DFT results

Calculations on cesium bromate (CsBrO₃) (space group R3m) with HSE06 yield a static dielectric constant ε0 of 6. With r2SCAN+rVV10, we obtain for HgYRbS₃ (space group P2₁/m) a static dielectric constant ε0 of 9.